| crystal | space group | case | functional | change in relaxation volume upon pair formation [Å³] | maximum host-atom displacement [Å] | q_Bader(Al) [e] | nearest Al–Mo separation [Å] | offset Δr(Al) from the lattice site [Å] | q_Bader(Ti) [e] |
|---|---|---|---|---|---|---|---|---|---|
| Mo | Im-3m, No. 229 | pair of substitutional Al and Ti atoms on the Mo sublattice, 3.10 Å pair in a 108-site cell, parent sites 3.15 Å apart, 4 host atoms common to both first shells | r2SCAN | 0.2 | 0.04 | 1.00 | 2.76 | 0.01 | 1.20 |